| compound | system | theory | remark | result |
|---|---|---|---|---|
| pristine wurtzite ZnO(10-10) | etch step CH2F2(g) → CH2F (on 1 O and 1 Zn) + F (on 1 Zn), with the surface's Zn-O formed, and Zn-O parted (CH2F2 breaking its C-F bond), 1.34 nm² supercell | transition-state theory on r²SCAN+rVV10 | not checked against measurements | log10 of the reaction rate per free site in s⁻¹ from the gas phase at 1 Torr and 250 °C -5.9; log10 of the reaction rate per free site in s⁻¹ from the gas phase at 1 Torr and 600 °C -2.5; log10 of the forward rate constant (s⁻¹) at 25 °C, starting from the adsorbed reactant -11.9; log10 of the forward rate constant (s⁻¹) at 250 °C, starting from the adsorbed reactant -1.3; log10 of the forward rate constant (s⁻¹) at 600 °C, starting from the adsorbed reactant 4.4 |
| theta-Al2O3 | vacancy–gallium defect pair (v_O–Ga_Al), charge state +1, S = 1/2, at the Al site coordinated by 4 O (average distance 1.77 Å) and the O site coordinated by 3 Al (average distance 1.83 Å), approximately Cs symmetry | r²SCAN on HSE06 geometries | this charge is never the stable one | total aluminum spin population 0.16 electrons; total gallium spin population 0.48 electrons; total oxygen spin population 0.36 electrons |
| In-Ga-Zn oxide (amorphous, 10:1:1 metal atomic ratio) | O atom (neighbours In at 2.05 Å (which has 5 O), In at 2.07 Å (6 O), In at 2.12 Å (5 O)), quenched sample no. 5, free of defects | LAK ΔSCF on r²SCAN geometries | not checked against measurements; a learned potential made the glass | core-electron binding energy shift ΔCEBE of O 1s from the O mean in the defect-free film 0.20 eV |
| Ir(111) surface with a 1/4 ML (2×2) oxygen overlayer in fcc hollow sites | C atom (in C3CoNO4; bonded to O and Co, and to Ir of the surface) of reacted Co(CO)3(NO) (split into C2CoNO3 (on Ir) and CO (on Ir and O)), adsorbed at a surface density of 0.98 × 10¹⁴ per cm² | RPBE ΔSCF on r²SCAN+rVV10 geometries | its lab check passed, but had no case like this; other products may be lower | binding energy of the C 1s photoemission line (zero at the Fermi level, calibrated using one measured line) 285.53 eV |